DFT results

- MFM capacitor at V = 0 (film: Pca21 Hf0.5Zr0.5O2 (001), both electrodes: TiN (111) with Ti termination), 8 cation planes thick, ordered alloy, rock-salt TiN strained to fit the film, abrupt single-domain model, polarization counted from cubic fluorite, with Y in place of all the outermost cations and 1/2 O removed for each outermost cation at its top interface, polarized toward the top interface: r²SCAN+rVV10 (remark: not checked against measurements) out-of-plane polarization in the film's middle as a share of the bulk's 91 %